Simulation summary

According to r2SCAN+rVV10, an antiparallel bilayer of Bi2Se3 on InSe midway between AbbA BaCbA and AbbA CbAcB stacking (sites lettered from the bottom, anions in capitals, strained to a common lattice) (remark: not checked against measurements) has an energy relative to AbbA BaCbA stacking of 17.26 meV per unit cell, an interlayer spacing between the facing atomic planes of 3.162 Å and an electrostatic potential step (vacuum above minus below) of -2.3 mV.